{"compound": "monoclinic ZrO2", "system": "nitrogen substitutional on oxygen adjacent to a nitrogen substitutional on oxygen, charge +2, spin 1, on the O site with 3 Zr at a mean 2.09 Å and the O site with 3 Zr at a mean 2.09 Å, about C1 symmetry, nucleus: Zr with 5 O at 2.03 to 2.17 Å and 2 N at 2.23 to 2.38 Å, 2.23 Å from the atom with the most spin", "method": "r2SCAN on HSE06 geometries", "remark": "the ground state is unsure; the isotropic part lacks core polarization; in a test radical the isotropic part was over 25% off the all-electron value", "b(⁹¹Zr) (axial hf coupling, A∥ = a + 2b) [MHz]": -4.88}
{"compound": "hafnium zirconium oxide HfZrO4", "space_group": "Pc, monoclinic", "system": "tungsten substitutional on hafnium adjacent to an yttrium substitutional on hafnium, polar orthorhombic phase, Hf and Zr in alternate (001) planes, charge -1, spin 1, about C1 symmetry, nucleus: Zr with 7 O at 2.04 to 2.31 Å, 3.43 Å from the atom with the most spin", "method": "DFT-HSE06", "remark": "hardly checked against measurements for such a metal; the isotropic part lacks core polarization", "b(⁹¹Zr) (axial hf coupling, A∥ = a + 2b) [MHz]": -0.45}